Simulation summary

r2SCAN on r2SCAN+rVV10 geometries predicts that a surface Ir atom (bonded to 9 Ir, and to N of the adsorbate; 0.1 Å above the adsorbate-free surface's top heavy atom; one of 3 alike) beside the adsorbed product of the step Ti(NMe2)3* → Ti(NMe2)2* + NMe2* (earlier: Ti(NMe2)4 dissociates at its bond to NMe2) on clean Ir(111) (adsorbed at a surface density of 0.98 × 10¹⁴ per cm²) (remark: the product may have lower forms) has a Bader effective charge of iridium in the ground state of 0.12 e, a QTAIM charge of Ir in the presence of the core hole, including the hole's charge of -0.04 e and a peak-to-peak variation of the initial-state iridium 4f7/2 shift among like atoms of 0.40 eV.